Calculated properties

## Ca₂CoSi₂ (C2/m)
r2SCAN results
bulk modulus: 59 GPa

## ScTiIr (Pnma)
r2SCAN results
bulk modulus: 138 GPa

## Tutton salt Cs₂Ni(SO₄)₂·6H₂O
r2SCAN+U results
bulk modulus: 28 GPa

## YPdPtAl (P63mc)
r2SCAN results
bulk modulus: 125 GPa

## Pd₃Ge (Cmcm)
r2SCAN results
bulk modulus: 162 GPa

## Cu₁₂GaSi₃ (P4/mmm)
r2SCAN results
bulk modulus: 160 GPa

## Ni₉Sn₂S₂ (I4̄m2)
r2SCAN results
bulk modulus: 164 GPa

## La₇Ge₃ (P6₃mc)
r2SCAN results
bulk modulus: 42 GPa

## Ba₂IrSi (R3m)
r2SCAN+rVV10 results
bulk modulus: 25 GPa

## NiPt₃Ga (Cmcm)
r2SCAN results
bulk modulus: 228 GPa

## Y₆As₂PSe₃ (C2/m)
r2SCAN results
bulk modulus: 82 GPa

## La₂FeAl₄Ge₂ (I4/mmm)
r2SCAN results
bulk modulus: 77 GPa